Computed values

crystal; symmetry; case; method; defect's formation energy in mid-gap, under the growth that favours it [eV]; interstitial's formation energy in mid-gap, from its element [eV]
AgCuHgSnTe4; I-4, tetragonal; interstitial Co; the study of a defect (r²SCAN, against HSE06's band edges); 1.34; 1.25